Calculated properties

Task: estimate the r²SCAN+rVV10 result for LaPtSn2 (Cmcm).
Answer: magnetization M 0.00 μB/atom

Q: What does r²SCAN+rVV10 give for Ti₄CN₃ (R-3m)?
A: The magnetization M is 0.00 μB/atom.

Q: What does r²SCAN+rVV10, against HSE06's band edges give for Pb on Te's site in MgZnTe2 (P-4m2)?
A: The donor transition level below the conduction band minimum is 1.73 eV, the acceptor transition level relative to the valence band maximum is 1.51 eV and the deepest defect transition level, from the nearer of the VBM and CBM is 1.03 eV.

Task: estimate the HSE06 result for Cu₁₆FeMo₇O₃₂ (P1).
Answer: theoretical energy gap 0.71 eV

Task: estimate the HSEsol result for Ba₁₅Zr₄Ti₁₂SnO₄₈ (Cm).
Answer: ΔH_f -3.33 eV/atom

Q: What does r²SCAN give for a (101)-oriented MnFeGa surface (Pnma)?
A: The surface energy σ is 1.74 J/m².

Q: What does r²SCAN give for Ag₃Sn₃Ge₂P₆ (I-43m)?
A: The ΔH_f is -0.01 eV/atom.

Task: estimate the the study of a defect (r²SCAN, against HSE06's band edges) result for interstitial nickel (Niᵢ) in ordered In₀.₁₂₅Ga₀.₈₇₅As (F-43m).
Answer: defect formation energy (DFE) with E_F at the center of the band gap, under defect-favoring growth conditions 1.71 eV and midgap interstitial formation energy E_form relative to the elemental phase 1.45 eV

Q: What does r²SCAN give for a (100)-oriented ordered Sc₀.₅In₀.₅N surface (Pna2₁)?
A: The VBM depth below vacuum is 4.46 eV.

Q: What does r²SCAN give for Ti₃Cu₄Ga₄ (Immm)?
A: The K_0 is 134 GPa.

Q: What does r²SCAN give for CsCl-type LaTl (Pm-3m)?
A: The K_0 is 52 GPa.

Task: estimate the r²SCAN+D4 result for ordered GeTe₀.₂₅S₀.₇₅ (P-1).
Answer: magnetization M 0.00 μB/atom

Task: estimate the r²SCAN result for YNi₂Ge₂ (I4/mmm).
Answer: shear modulus of elasticity 55 GPa and Young modulus 145 GPa

Task: estimate the r²SCAN result for a (100)-oriented BaOsGa₃ surface (Pm-3m).
Answer: surface energy σ 0.94 J/m²

Q: What does r²SCAN give for a (01-18)-oriented ordered PbSe₀.₂₅S₀.₇₅ surface (R-3m)?
A: The surface energy σ is 0.24 J/m².

Task: estimate the r²SCAN+rVV10 result for TiSb₃C₈N₈H₂₀F₂₄ (P1) (remark: the magnetic order is undecided).
Answer: maximum on-site magnetic moment 0.52 μ_B, magnetization 0.02 T and energetic preference for ferromagnetism over the lowest-lying alternative ordering 0.0 meV per magnetic atom